DLPNO-CCSD(T)/CBS//B3LYP-D4 plus ωB97M-V/SMD solvation predicts that the aqueous oxidation of the Ge-H bond of GeF3-H by H2O2 (3 further explicit waters, etchant at 1 mol/L, multistep oxidation) (remark: this method missed its lab check; the change with temperature is unreliable; ωB97M-V's barriers for Ge and SiGe are far above those from measured etch rates) has a per-bond log10 TST rate (rate in s⁻¹) for 1 M etchant at T = 80 °C of -7.3.

LC-ωPBE-D3(BJ)/SMD//B3LYP-D4 gives Ga-O bond cleavage by HF in aqueous solution in Ga(OH)2(H2O)-OZn(OH)(H2O)2 (a cluster model for In, Ga, Zn or Sn oxides such as IGZO or ITO) (with 3 extra explicit water molecules and 1 M etchant, route where the new group first attaches to the metal) (remark: this method missed its lab check; the change with temperature is unreliable; the metal has fewer neighbors than in many solids, so may react far more easily than its film; the metal may hold too few waters; ωB97M-V's barriers on metals are below measured ones; forms with a further bridge, which can be much lower, were left out) a per-bond log10 TST rate (rate in s⁻¹) for 1 M etchant at T = 80 °C of 8.6.

PBE0-D3(BJ)/SMD//B3LYP-D4 gives Si–N bond cleavage in Si(NH2)3-NH2 (a silicon nitride cluster model) by HF2⁻ with NH4⁺ in aqueous solution (reactants plus 3 explicit H2O, preformed etchant complex conc. 1 M, associative mechanism) (remark: this method missed its lab check; the change with temperature is unreliable; ωB97M-V's Si-N barriers are far below those from measured etch rates) a log10 of the pseudo-first-order Eyring rate constant per bond in s⁻¹ at 80 °C and 1 mol/L preassociated etchant of 7.6.

PBE0-D3(BJ)/SMD//B3LYP-D4 predicts that the aqueous cleavage of the Ti-N bond of Ti(OH)3-NHTi(OH)3 (a cluster model of the oxidised surface of a nitride of Ti) by HF2⁻ with NH4⁺ (3 more waters included explicitly, 1 mol dm⁻³ etchant with its components already associated, metal first takes up the new ligand) (remark: this method missed its lab check; the change with temperature is unreliable; the metal has fewer neighbors than in many solids, so may react far more easily than its film; the metal may hold too few waters; ωB97M-V's barriers on metals are below measured ones; forms with a further bridge, which can be much lower, were left out) has a log10 of the pseudo-first-order Eyring rate constant per bond in s⁻¹ at 80 °C and 1 mol/L preassociated etchant of 8.4.

LC-ωPBE-D3(BJ)/SMD//B3LYP-D4 predicts that aqueous-phase rupture of the W–O linkage in WO2(OH)-OWO2OH, a cluster mimicking WO3, by a pair of HF molecules (3 more waters included explicitly, 1 mol dm⁻³ etchant with its components already associated, metal first takes up the new ligand) (remark: this method missed its lab check; the change with temperature is unreliable; rough, as its top isn't a saddle; the metal has fewer neighbors than in many solids, so may react far more easily than its film; the metal may hold too few waters; ωB97M-V's barriers on metals are below measured ones; forms with a further bridge, which can be much lower, were left out) has a log10 of the pseudo-first-order Eyring rate constant per bond in s⁻¹ at 80 °C and 1 mol/L preassociated etchant of 5.7.

DLPNO-CCSD(T)/CBS//B3LYP-D4 plus ωB97M-V/SMD solvation gives the aqueous cleavage of the Si-B bond of Si(OH)3-BH3⁻ (a cluster model of boron-doped silicon) by HF (3 further explicit waters, etchant at 1 mol/L, direct path with no adduct) (remark: this method missed its lab check; the change with temperature is unreliable) a per-bond log10 TST rate (rate in s⁻¹) for 1 M etchant at T = 80 °C of -0.4.

ωB97M-V/C-PCM//B3LYP-D4 predicts that Ge–Ge bond rupture on HF2⁻ attack in aqueous medium (germanium represented by the cluster GeH(GeH3)2–GeH3) (1 M etchant, +3 explicit H2O, direct reaction, no adduct formed) (remark: this method missed its lab check; the change with temperature is unreliable; ωB97M-V's barriers for Ge and SiGe are far above those from measured etch rates) has a per-bond log10 TST rate (rate in s⁻¹) for 1 M etchant at T = 80 °C of -12.4.

PBE0-D3(BJ)/SMD//B3LYP-D4 predicts that the aqueous reaction In(OH)2(H2O)-OSi(OH)3 + F⁻ (In–O cleavage, In silicate cluster model) (with 3 extra explicit water molecules and 1 M etchant, route where the new group first attaches to the metal) (remark: this method missed its lab check; the change with temperature is unreliable; the metal has fewer neighbors than in many solids, so may react far more easily than its film; the metal may hold too few waters; ωB97M-V's barriers on metals are below measured ones; forms with a further bridge, which can be much lower, were left out) has a per-bond log10 TST rate (rate in s⁻¹) for 1 M etchant at T = 80 °C of 8.5.